DFT results

1. amorphous oxide with a metal composition of In:Ga:Zn = 3:1:2, O atom (neighbours Ga at 1.93 Å (which has 4 O), In at 2.23 Å (5 O), In at 2.24 Å (6 O), In at 2.31 Å (5 O)), quenched structure 5, no defects, broadening of 1 eV, energy axis shifted so the ZnO peak matches experiment: r2SCAN with half a core hole (remark: not checked against measurements; a learned potential made the glass) σ_peak (O K-edge absorption, 1st of 3 peaks) 1.01 Mb, oxygen K-edge photoabsorption cross section at peak 2 of 3 1.05 Mb, oxygen K-edge X-ray absorption cross section at peak 3 of 3 0.99 Mb